DFT results

| Compound | Symmetry | System | Method | Remark | Result |
|---|---|---|---|---|---|
| monoclinic ZrO₂ | P2₁/c, monoclinic | N_O-N_O, q = +4, 3-coordinate O site, point group C1 | HSE06 at r²SCAN's lattice | - | nitrogen–nitrogen bond distance in the defect centre 1.103 angstrom |
| isolated neutral Ca–Rb diatomic system | - | head-on impact, CM-frame energies, lowest electronic state obtained | scalar-relativistic MP2 | not checked against measurements | closest-approach distance at 1000 eV 0.551 angstrom |
| a-In-Zn-O (cation ratio In:Zn = 1:3) | - | H atom (neighbours Zn at 1.63 Å (which has 3 O), Zn at 1.86 Å (3 O), In at 2.30 Å (5 O); nearest O at 2.76 and 2.89 Å; H at 1.98 Å) at an O vacancy holding two H (charge +1; as two H on metals; the missing O was bonded to 1 In and 3 Zn; nearest metals Zn at 1.9 Å, Zn at 2.1 Å, Zn at 2.2 Å, In at 2.4 Å and Zn at 3.0 Å) | LAK on r²SCAN geometries | a learned potential made the glass; the structure isn't a minimum in HSE06; this form is never the stable one in HSE06 | local s spin magnetization inside the PAW sphere 0.050 electrons |
| free-standing (010) slab of monoclinic (P21/c) HfO₂ with 6 cation layers | - | H₂O coverage of 2 per 26 Å² on each side | r²SCAN+rVV10 | this method missed its lab check | surface energy (mean of both faces, relative to the crystal and free H2O at 0 K) -0.18 J/m2; binding energy per adsorbed H₂O relative to the pristine film (negative for favorable binding) -1.622 eV |
| near-interface hydrogen interstitial in HfO₂/SiO₂/strained Si₀.₅Ge₀.₅(001) (lattice-matched in plane to Si) | - | 6.7 Å into the Si0.5Ge0.5 from interface 1, the upper (001) face of Si0.5Ge0.5 against SiO2, bonded to 1 Ge + 1 Si at charge +1, bonded to 1 Si at charge -1, Fermi level at the VBM of Si0.5Ge0.5, against H2 molecules | DFT-r2SCAN | one site in one model; includes a wider rearrangement of the stack; its depth differs with its charge; not checked against measurements | ΔH_f (q = +1) 1.38 eV |
| zinc-blende InAs | F-43m | Hf on In's site, charge +1, no free-carrier scattering, 1e20 defects/cm³ | PBEsol (partly with r²SCAN force constants) + T-matrix and Boltzmann transport | the same calculation in r2SCAN missed its lab check on dopants that give free carriers; the host's gap nearly or wholly closes in this functional | mean phonon-defect scattering rate at 0.5 THz (mass perturbation only) 0.027 ns⁻¹; mean phonon-defect scattering rate at 1 THz (mass perturbation only) 1.5 ns⁻¹; mean phonon-defect scattering rate at 1.5 THz (mass perturbation only) 12 ns⁻¹; mean phonon-defect scattering rate at 2 THz (mass perturbation only) 7.3 ns⁻¹ |
| reaction Zn(C2H5)(hfac)* → Zn(hfac)* + C2H5* on Cu(111) | - | hfac: hexafluoroacetylacetonate | optB88-vdW//rev-vdW-DF2 | this method puts whole depositions too far uphill | reaction energy relative to isolated adsorbed species, without coadsorbate interactions 0.21 eV |
| the transition state of the gas-phase ligand exchange Mo(N(CH3)2)4 + BH3 → MoH(N(CH3)2)3 + BH2N(CH3)2 | - | triplet path, step 2 of 2 | ωB97X-D3(BJ) | - | magnitude of ν_imag 175 cm-1; length of the additional Mo-B bond between the two reactants 2.38 angstrom; Mayer bond index of the additional Mo–B bond joining the two reactants 0.36; length of the additional Mo-H bond between the two reactants 2.10 angstrom; Mayer bond index of the additional Mo–H bond joining the two reactants 0.20; Hirshfeld charge of the first reactant fragment 0.23 e |
| CsCl-type RhAl(110) with one adsorbed H atom per cell | - | 100 Å² surface cell | DFT-r2SCAN | - | mean Rh-H nearest-neighbour distance for bonds between added atoms and the substrate 1.83 angstrom |
| orthorhombic Si2 Zr1 | Cmcm, orthorhombic | 0.2 at% Zr above stoichiometry | r²SCAN + transition-state theory with r²SCAN vibrations | this method missed its lab check on diffusion in compounds; a lower path may exist | local Arrhenius slope at 300 °C, as an activation energy, of the net-transport (not tracer) diffusivity of Zr in the a direction 2.26 eV; base-10 logarithm of the net-transport diffusion coefficient of zirconium along [100], as distinct from its tracer value, in cm²/s at 100 °C -38.4; base-10 logarithm of the net-transport diffusion coefficient of zirconium along [100], as distinct from its tracer value, in cm²/s at 300 °C -27.8; base-10 logarithm of the net-transport diffusion coefficient of zirconium along [100], as distinct from its tracer value, in cm²/s at 400 °C -24.8; pre-exponential factor of the net-transport (not tracer) diffusion coefficient of Zr along a 1e-08 cm²/s; activation volume for net-transport (non-tracer) diffusion of Zr along the a axis -1.38 atomic volumes |
| NH₂/NH-terminated a-Si₃N₄ (4.3 NH₂ nm⁻², 4.3 NH nm⁻²) | - | Si atom (bonded to H and 3 Cl, and to N of the surface) of intact adsorbed SiHCl3, at a coverage of 0.86/nm² | PBEsol ΔSCF on r²SCAN+rVV10 geometries | not checked against measurements; one small patch, and a learned potential made the glass; the surface is metastable, as it has a lower form | Si 2p3/2 core-level shift relative to Si bonded to H and 3 Cl in gas-phase SiHCl₃ -2.73 eV |
| Ga(iPr)3 adsorbed on α-cristobalite SiO2(101) with 4.9 single silanols per nm² | - | 0.61 intact molecules per nm² | r²SCAN+rVV10 | - | minimum Ga-O distance between adsorbate Ga and surface O 2.19 angstrom; largest Ga-C bond length change upon adsorption 0.024 angstrom |
| monoclinic As1 F6 Hg2 | C2/m, monoclinic | after r2SCAN structural relaxation, unit cell with a < c < b | PBEsol + Boltzmann transport with a constant relaxation time | the same calculation in r2SCAN missed its lab check on Hall coefficients for a constant mean free path; without dispersion, so weakly bound layers or chains may lie too far apart; so anisotropic that a polycrystal's value can lie far from the mean; numerically unsure, as it hardly conducts in one direction | ordinary Hall effect (OHE) coefficient averaged over orientations at 295 K (weak field, negative for electrons) 11.1 ×10⁻¹⁰ m³/C |
| Ta–Br bond cleavage in adsorbed TaBr, leaving Ta* and Br*, on TaSi₂(10-12) with Si termination | - | - | rev-vdW-DF2 | - | breaking Ta-Br bond distance at the TS 3.52 angstrom; TS imaginary mode frequency with a frozen slab (absolute value) 80 cm-1; net Bader charge on the adsorbate in the activated complex 0.14 e; zero-point energy correction to the forward activation energy -0.01 eV |
| bare Mo(110) | - | reaction [C2H3O]* + Ru(EtCp)2 → EtCp* + [C2H3O]Ru(EtCp)* (Ru(EtCp)2 = bis(ethylcyclopentadienyl)ruthenium) at a full inhibitor layer of acetic acid (bound by AcOH → C2H3O* + O* + ½ H2; 3.9 per nm²), 1.54 nm² cell | r²SCAN+rVV10 | an unconfirmed saddle; its electronic state is in doubt | reacting Ru–O bond distance at the saddle point 2.23 angstrom; r_TS(Ru–C), shortest of 5 reacting contacts 3.17 angstrom; d(Ru–C)_TS, longest of 5 reacting pairs 5.21 angstrom; reacting C–Mo bond distance at the saddle point 3.51 angstrom |
| polar orthorhombic (Pca21) ZrO2 with Be on 6.25% of the cation sites and compensating vacancies on 3.12% of the O sites | - | stress-free, one quasi-random Zr30Be2O62 cell, single domain, axis 1 the long one and 3 along the polarization as counted from fluorite | DFT-PBEsol | not checked against measurements | piezoelectric coefficient e33 -0.89 C m⁻²; piezoelectric coefficient e31 -1.08 C m⁻²; piezoelectric coefficient e32 -1.23 C m⁻²; piezoelectric coefficient e15 -0.16 C m⁻²; piezoelectric coefficient e24 0.62 C m⁻² |
| isolated neutral Zn–Hg diatomic system | - | lowest-energy state found, separate α and β spatial orbitals | scalar-relativistic ωB97M-V | unlike r2SCAN's | net number of unpaired electrons at 1.3 Å 0.00 |
| TiN(100), N/Ti-terminated: C₂H₂* → 2 CH* | - | - | rev-vdW-DF2 | not checked against measurements | reaction energy relative to isolated adsorbed species, without coadsorbate interactions 1.01 eV |
| polar orthorhombic (space group No. 29) HfO₂ co-substituted with La (6.25% of cation sites) and Si (3.12% of cation sites) plus compensating O-site vacancies (1.56% of O sites) | - | unstressed, one Hf₂₉La₂SiO₆₃ special quasi-random structure, single-domain, long axis labelled 1, positive 3 along the polarization relative to the fluorite parent phase | DFT-r2SCAN | not checked against measurements; a more distorted form of the stress-free polar phase is lower | d33 -1.4 pm/V; d31 -4.0 pm/V; d32 -1.4 pm/V; d15 -2.6 pm/V; d24 8.5 pm/V; d33,f piezo coefficient of a clamped thin film (c-axis direction) -3.12 pm/V |
| reaction Ni(CH2CHCH2)2(g) + 2 SiH3CH3(g) → NiSi2(s) + 2 CH3CHCH2(g) + H2(g) + 2 CH4(g) | - | - | ωB97M-V with measured sublimation enthalpies and rev-vdW-DF2's formation energy of the solid | this method missed its lab check | heat of reaction at 298 K (ΔH) -4.00 eV |
| InGaZnO₄ (amorphous) | - | In atom (bonded to 4 O and 1 H; to 6 O without the defect; 1.91 Å from the defect) at an O vacancy holding one H (charge -1; as H on metal; the missing O was bonded to 3 In and 1 Zn; nearest metals In at 2.1 Å, Zn at 2.3 Å, In at 2.5 Å, In at 2.8 Å and Ga at 3.0 Å) | DFT-r2SCAN | such values missed their lab check, which had only other elements; a learned potential made the glass; it may ionize in a larger cell; metals trap two of the electrons, and in HSE06 such forms are almost never as stable as charge +1; includes a lasting rearrangement of the glass; the sign means little, as η is near 1 | ¹¹⁵In C_Q -246 MHz; η_Q 0.95 |
| gaseous AuCl(CO) | - | name: carbonylchlorogold | ωB97M-V//ωB97X-D3(BJ) | - | C 2p contribution to the orbital occupied by the extra electron at the optimized anion geometry 51 %; O 2p contribution to the orbital occupied by the extra electron at the optimized anion geometry 23 %; Au 6s contribution to the orbital occupied by the extra electron at the optimized anion geometry 10 %; Cl 3p contribution to the orbital occupied by the extra electron at the optimized anion geometry 5 %; added-electron orbital character not attributable to occupied free-atom shells (geometry-optimized anion) 5 %; rms radius of the anion orbital holding the extra electron after geometry relaxation 1.9 angstrom |
| anatase TiO2 with 2 Ta for Ti and 2 N for O in 8 formula units | - | lowest arrangement found, stress-free, space group P2221, the ideal anatase cell's axes a ≤ b | DFT-PBEsol | not checked against measurements | a-axis length 3.813 angstrom; b-axis lattice constant 3.813 angstrom; unit cell parameter c 9.706 angstrom; volume per formula unit 35.28 Å3; maximum lattice angle deviation from 90° 0.1 degrees |
| gaseous P(O)H | - | name: hydridooxophosphorus | ωB97M-V//ωB97X-D3(BJ) | not checked against measurements | vertical IP 10.35 eV; adiabatic IP 10.30 eV; vertical electron affinity EA_v 0.86 eV; adiabatic electron affinity (EA_a) 1.00 eV; E(neutral) − E(anion) at the anion's equilibrium geometry 1.09 eV |
| the reaction SiClCH2CHCH2* → SiCH2CHCH2* + Cl* on Ni/Si-terminated NiSi(111) | - | - | RPBE//rev-vdW-DF2 | the surface itself rearranges | barrier height from the adsorbed reactant to the transition state 0.37 eV |
| cubic Al1 Zr3 | Pm-3m, cubic | point defect Zr_Al | DFT-r2SCAN | - | ΔV_rel, 216-site supercell 11.9 Å3; minimum interatomic distance between the defect atom and Zr 3.15 angstrom |
| tetragonal PbTiO₃ | - | point defect Fᵢ, μ_i = μ_i(pure element) for every species | rev-vdW-DF2 with HSE06 band edges | a lower state may be missing; not checked against measurements | formation energy for E_F in the middle of the band gap -1.17 eV; ground-state defect charge for E_F − E_V = E_g/2 -1 e |
| cubic Al2 Li1 Pd1 | Fm-3m, cubic | r2SCAN-optimized geometry | HSE06 + Boltzmann transport with a constant mean free path | the same calculation in r2SCAN missed its lab check | apparent carrier concentration from the magnitude of the mean Hall coefficient at 295 K 2.70 ×10²² cm⁻³; Hall mobility μ_H at 295 K per nanometer of mean free path 2.15 cm²/Vs |
| a-In-Zn-O (cation ratio In:Zn = 2:1) | - | Zn atom (neighbours O at 1.93, 2.02 and 2.03 Å; H at 1.63 Å; nearest metal Zn at 2.88 Å; 1.63 Å from the defect) at interstitial H (charge -1; as H on metal; nearest metals Zn at 1.6 Å, In at 2.1 Å, In at 3.1 Å, In at 3.6 Å and Zn at 3.6 Å) | DFT-r2SCAN | such values missed their lab check; a learned potential made the glass; usually not the lowest form at this charge | ⁶⁷Zn quadrupolar coupling constant C_Q 19.8 MHz; η_Q 0.55 |
| TiO₂:Al,Ta (rutile, 1 Al_Ti + 1 Ta_Ti in 8 f.u.) | - | lowest-energy configuration in the search, zero-stress geometry, symmetry Cm, a ≤ b along the parent rutile axes | DFT-PBEsol | not checked against measurements; the cell is polar, so this may be a frozen ferroelectric's response; undoped rutile TiO2 comes out much too soft; includes local shifts around the defects | ionic polarisation (point-charge model, formal valences) 7.4 μC/cm² |
| amorphous phase of In-Ga-Zn-O with 1:1:4 cation stoichiometry | - | O atom (neighbours Ga at 1.81 Å (which has 3 O), Zn at 1.99 Å (5 O), In at 2.12 Å (5 O); 2.75 Å from the defect) at an O vacancy holding two H (charge 0; as two H on metals; the missing O was bonded to 1 Ga and 2 Zn; nearest metals Zn at 1.8 Å, Zn at 1.9 Å, Ga at 2.4 Å, Zn at 3.3 Å and Ga at 3.3 Å) | LAK ΔSCF on r²SCAN geometries | not checked against measurements; a learned potential made the glass | O 1s core-level binding energy shift relative to the O average in the defect-free film -0.41 eV |
| alpha-Al₂O₃ | R-3c, rhombohedral | point defect Niᵢ, charge state +2, 2 unpaired electrons, free-carrier scattering neglected, directionally averaged | PBEsol (partly with r²SCAN force constants) + T-matrix and Boltzmann transport | the same calculation in r2SCAN missed its lab check on dopants that give free carriers; the defect's scattering is probably a little low; leaves out scattering by the defect's spin or reorientation | 300 K lattice thermal conductivity at a defect density of 1E17 cm-3 36.4 W m-1 K-1; phonon thermal conductivity at 300 K and a defect density of 1 × 10¹⁸ cm⁻³ 36.3 W m-1 K-1; κ_ph (T = 300 K, n_def = 1 × 10¹⁹ cm⁻³) 35.2 W m-1 K-1; κ_ph (T = 300 K, N_def = 1 × 10²⁰ cm⁻³) 28.3 W m-1 K-1; lattice part of the thermal conductivity at 300 K with 1 × 10²¹ defects per cm³ 15.0 W m-1 K-1 |